Simulation summary

With transition-state theory on r2SCAN+rVV10, we obtain for the reaction Hf(MeCp)2Me(OMe) → Hf(MeCp)2(OMe)* + Me* (Hf(MeCp)2Me(OMe) = methoxo(methyl)bis(methylcyclopentadienyl)hafnium) on amorphous Al2O3 with 7.2 OH/nm² (surface cell area 2.22 nm², p = 10 Pa) (remark: this method missed its lab check on sticking probabilities; includes a rearrangement of the surface; one patch of a glass that a learned potential made; the slab has a lower form; with estimated vibrations) a lg(A/s⁻¹) for the forward reaction of the adsorbed reactant, T = 250 °C of 13.2 and a log10 of the rate constant from the adsorbed state in s⁻¹ at 250 °C of 3.2.